Formula, System, Functional, Remark, Result
gas-phase reaction WOF4 → WF4 + O, -, PBE0-D3(BJ), not checked against measurements, reaction enthalpy at 298 K 687.9 kJ/mol; reaction entropy at 298 K and 1 bar 152 J/(mol K)
gas-phase ligand-exchange reaction NbCl5 + AlI3 → NbCl4I + AlClI2, -, PBE0-D3(BJ)//ωB97X-D3(BJ), not checked against measurements, reaction enthalpy at 298 K -2.2 kJ/mol
the gas-phase ligand exchange TiCl4 + SiH2Cl2 → TiHCl3 + SiHCl3, -, PW6B95-D3(BJ)//ωB97X-D3(BJ), not checked against measurements, reaction enthalpy at 298 K 79.7 kJ/mol
gas-phase ligand-exchange reaction IrCl3 + Si2H6 → IrHCl2 + SiH3SiH2Cl, -, r2SCAN-D4//ωB97X-D3(BJ), not checked against measurements; strong spin-orbit coupling is left out, reaction enthalpy at 298 K -101.5 kJ/mol
gas-phase reaction Zr(iBu)(NMe2)3 → ZrH(NMe2)3 + Me2C=CH2, -, CCSD(T)//PBE0-D3(BJ), not checked against measurements, reaction enthalpy at 298 K 100.0 kJ/mol
the gas-phase ligand exchange CuCl + SiH2Cl2 → CuH + SiHCl3, -, ωB97M-V//ωB97X-D3(BJ), not checked against measurements, reaction enthalpy at 298 K 25.5 kJ/mol; Gibbs energy of reaction at 100 °C and 1 bar 30.7 kJ/mol; Gibbs energy of reaction at 200 °C and 1 bar 31.9 kJ/mol; Gibbs energy of reaction at 300 °C and 1 bar 33.1 kJ/mol; Gibbs energy of reaction at 400 °C and 1 bar 34.2 kJ/mol
vapor-phase GeH2 insertion into a bond of GeH4 producing GeH3GeH3, -, PBE0-D3(BJ)//ωB97X-D3(BJ), -, reaction enthalpy at 298 K -201.0 kJ/mol
gas-phase reaction N2H4 → 2 NH2, -, r2SCAN+rVV10//PBE0-D3(BJ), not checked against measurements, reaction enthalpy at 298 K 248.3 kJ/mol
homogeneous gas reaction MoOCl4 + H → MoOCl3 + HCl (abstraction by H), -, ωB97M-V//ωB97X-D3(BJ), this method missed its lab check on transition metals' reaction enthalpies, reaction enthalpy at 298 K -252.5 kJ/mol; Gibbs energy of reaction at 100 °C and 1 bar -277.7 kJ/mol; Gibbs energy of reaction at 200 °C and 1 bar -283.8 kJ/mol; Gibbs energy of reaction at 300 °C and 1 bar -289.6 kJ/mol; Gibbs energy of reaction at 400 °C and 1 bar -295.1 kJ/mol
gas-phase reaction ZrCl4 + H2O → ZrCl3(OH) + HCl, -, CCSD(T)//PBE0-D3(BJ), not checked against measurements, reaction enthalpy at 298 K 12.2 kJ/mol
reaction TiBr4(g) + SiHCl3(g) → Ti(SiCl3)Br3(g) + HBr(g), -, r2SCAN-D4//ωB97X-D3(BJ), not checked against measurements, reaction enthalpy at 298 K 168.2 kJ/mol
gas-phase reaction SiCl(CH3)3 + SiH3OSiOSiH3 → Si(CH3)3(SiCl(OSiH3)2), "second reactant: a molecular model of a twofold Si, which is a silylene; surface modeled: silica", PBE0-D3(BJ)//ωB97X-D3(BJ), not checked against measurements, reaction enthalpy at 298 K -147.3 kJ/mol
ligand-exchange reaction CpNi(allyl) + AlH3 → CpNiH + AlH2(CH2CHCH2) in the gas phase, -, CCSD(T)//ωB97X-D3(BJ), not checked against measurements; a large T1 diagnostic, reaction enthalpy at 298 K 146.3 kJ/mol
gas-phase reaction SiCl3(OMe) → SiHCl3 + HCHO, -, r2SCAN-D4//PBE0-D3(BJ), not checked against measurements, reaction enthalpy at 298 K 204.6 kJ/mol
vapor-phase conversion of SiHCl3 and CH3 into SiHCl2 and CH3Cl by an abstraction mechanism, -, PBE0-D3(BJ)//ωB97X-D3(BJ), -, reaction enthalpy at 298 K 101.2 kJ/mol
the gas-phase reaction MoH2Cp2 + cyclo[OSiH2OSiH2OSiH2OSiH2] → MoH(OSiH2OSiH2OSiH2OSiH3)Cp2, second reactant: a molecular model of a siloxane ring of four Si; surface modeled: silica, r2SCAN-D4//ωB97X-D3(BJ), not checked against measurements, reaction enthalpy at 298 K 89.2 kJ/mol
the gas-phase silylation Al(CH3)2Cl + SiHCl3 → Al(SiCl3)(CH3)2 + HCl, -, r2SCAN-D4//ωB97X-D3(BJ), not checked against measurements, reaction enthalpy at 298 K 160.2 kJ/mol
gas-phase abstraction Pt(MeCp)(CH3)3 + OH → Pt(MeCp)(CH2)(CH3)2 + H2O, -, PW6B95-D3(BJ)//ωB97X-D3(BJ), the same calculation in ωB97M-V missed its lab check on transition metals' reaction enthalpies, reaction enthalpy at 298 K -73.1 kJ/mol
gas-phase reaction Zn(iPr-amd)(C2H5) → Zn(C2H5) + iPr-amd, "iPr-amd: N,N'-diisopropylacetamidinate", RPBE//PBE0-D3(BJ), not checked against measurements, reaction enthalpy at 298 K 279.3 kJ/mol
gas-phase ligand-exchange reaction AlF3 + SiH2I2 → AlF2I + SiH2FI, -, PBE0-D3(BJ)//ωB97X-D3(BJ), not checked against measurements, reaction enthalpy at 298 K -15.1 kJ/mol
gas-phase reaction SiI(CH3)3 → SiI(CH3)2 + CH3, -, PBE0-D3(BJ), not checked against measurements, reaction enthalpy at 298 K 366.6 kJ/mol; reaction entropy at 298 K and 1 bar 174 J/(mol K)
gas-phase reaction Al(C2H5)2(EtCp) → Al(EtCp) + CH3CH2CH2CH3, -, ωB97M-V//PBE0-D3(BJ), not checked against measurements, reaction enthalpy at 298 K 18.8 kJ/mol
gas-phase reaction Hf(NMe2)(OMe)3 → HfH(OMe)3 + MeN=CH2, -, CCSD(T)//PBE0-D3(BJ), not checked against measurements, reaction enthalpy at 298 K 183.8 kJ/mol
gas-phase ligand-exchange reaction WCl6 + SiH(CH3)3 → WHCl5 + SiCl(CH3)3, -, ωB97M-V//ωB97X-D3(BJ), not checked against measurements, reaction enthalpy at 298 K -48.8 kJ/mol; Gibbs energy of reaction at 100 °C and 1 bar -60.8 kJ/mol; Gibbs energy of reaction at 200 °C and 1 bar -64.2 kJ/mol; Gibbs energy of reaction at 300 °C and 1 bar -67.5 kJ/mol; Gibbs energy of reaction at 400 °C and 1 bar -70.9 kJ/mol